PBE run on Y2GeSiO7 (Cm, #8), -0.5% biaxial strain in the (010) plane (remark: doubtful) finished: hole mass (harmonic mean over directions) = 3.040 m_e
PBE run on ordered GaP0.2As0.8 (I-4, #82) finished: hole mass (harmonic mean over directions) = 0.136 m_e
PBEsol run on antifluorite Na2Se, +1% biaxial strain in the (110) plane (remark: doubtful) finished: hole mass (harmonic mean over directions) = 0.789 m_e
PBE run on wurtzite BeSe (P63mc) finished: hole mass (harmonic mean over directions) = 0.446 m_e
r²SCAN run on GeBi2Sb2Te7 (P3m1, #156), +3% biaxial strain in the (0001) plane, other dimensions held finished: hole mass (harmonic mean over directions) = 0.121 m_e
PBE+D3(BJ) run on RbTlBi2O4 (C2, #5), +1% uniaxial strain along [100] finished: hole mass (harmonic mean over directions) = 1.945 m_e
r²SCAN run on K3NaCr2O8 (P-3m1, #164), +3% uniaxial strain along [0001] (remark: doubtful) finished: hole mass (harmonic mean over directions) = 3.792 m_e
rev-vdW-DF2 run on Sc2Ge2Te5 (P-3m1, #164) finished: hole mass (harmonic mean over directions) = 0.676 m_e
WC run on RbLiMgF4 (P4/mmm, #123), at 4 GPa (remark: doubtful) finished: hole mass (harmonic mean over directions) = 3.327 m_e
LAK run on Pb3HfZr2O9 (Cmmm, #65) (remark: doubtful) finished: hole mass (harmonic mean over directions) = 2.118 m_e
r²SCAN run on Sc2InAl2N5 (Immm) (remark: doubtful) finished: hole mass (harmonic mean over directions) = 0.517 m_e
PBE run on In2Ge2O7 (Fd-3m), +0.5% biaxial strain in the (110) plane (remark: doubtful) finished: hole mass (harmonic mean over directions) = 1.868 m_e
LDA run on ordered Bi2S1.5Te1.5 (R3m, #160), +2% uniaxial strain along [1-100] (remark: doubtful: the gap is so narrow that the bands may be inverted) finished: hole mass (harmonic mean over directions) = 0.211 m_e
LDA run on BaSn3O4 (Cm, #8) (remark: doubtful) finished: hole mass (harmonic mean over directions) = 1.261 m_e
PBEsol run on TiSi3O8 (C2), at 9 GPa finished: hole mass (harmonic mean over directions) = 1.797 m_e
r²SCAN run on NaMg4LaP4 (P2/m, #10) finished: hole mass (harmonic mean over directions) = 0.399 m_e
r²SCAN run on ordered Ge0.25Si0.75 (P3m1, #156), +3% biaxial strain in the (0001) plane finished: hole mass (harmonic mean over directions) = 0.190 m_e, energy relative to the unstrained cell = 25.05 meV/atom, mean in-plane stress, positive in tension = 6.172 GPa
revTPSS run on InGa3Al2P6 (Cm, #8) finished: hole mass (harmonic mean over directions) = 0.332 m_e
r²SCAN run on YTaO4 (P-4m2, #115) finished: hole mass (harmonic mean over directions) = 1.373 m_e
PBE run on MgZrO3 (P4mm) (remark: doubtful) finished: hole mass (harmonic mean over directions) = 1.607 m_e
mBJ run on ordered Sn0.75Ge0.25O2 (Pmmm, #47) finished: hole mass (harmonic mean over directions) = 2.120 m_e
PBEsol run on SnC3O8 (C2, #5) (remark: doubtful) finished: hole mass (harmonic mean over directions) = 3.567 m_e
PBE run on Mg3HgSTe3 (Pmm2), -1% uniaxial strain along [100] finished: hole mass (harmonic mean over directions) = 0.325 m_e
GFN1-xTB (tight binding) run on beta-Si3N4, -1% biaxial strain in the (0001) plane finished: hole mass (harmonic mean over directions) = 1.655 m_e, energy relative to the unstrained cell = 2.920 meV/atom, mean in-plane stress, positive in tension = -4.168 GPa
PBEsol run on Ga2AlSbAs2 (Cm, #8), +1% biaxial strain in the (001) plane finished: hole mass (harmonic mean over directions) = 0.095 m_e, energy relative to the unstrained cell = 1.712 meV/atom, mean in-plane stress, positive in tension = 1.140 GPa
PBEsol run on Mg6ZnO7 (R-3m), +1% uniaxial strain along [11-20] finished: hole mass (harmonic mean over directions) = 1.593 m_e, energy relative to the unstrained cell = 0.812 meV/atom, uniaxial stress, positive in tension = 2.781 GPa
PBEsol run on orthorhombic Ba2SiO4, +1.5% biaxial strain in the (010) plane (remark: doubtful) finished: hole mass (harmonic mean over directions) = 2.867 m_e
GFN1-xTB (tight binding) run on 21R-SiC (R3m, #160), +1.5% biaxial strain in the (11-20) plane, other dimensions held finished: hole mass (harmonic mean over directions) = 0.962 m_e, energy relative to the unstrained cell = 7.803 meV/atom, mean in-plane stress, positive in tension = 7.168 GPa [measured: SiC (6H, P63mc): hole mass 1 m_e (p-type, Hall measurements)]
PBE run on ordered Cs0.5Rb0.5Cl (P4/mmm, #123), +2% biaxial strain in the (001) plane (remark: doubtful) finished: hole mass (harmonic mean over directions) = 1.753 m_e
PBEsol run on InAlO3 (R3m, #160), on the lattice of GaAlO3 finished: hole mass (harmonic mean over directions) = 4.298 m_e
PBE run on K2LaLuS4 (C2/m, #12) finished: hole mass (harmonic mean over directions) = 0.671 m_e
PBEsol run on HfSn3O8 (P2, #3) finished: hole mass (harmonic mean over directions) = 2.422 m_e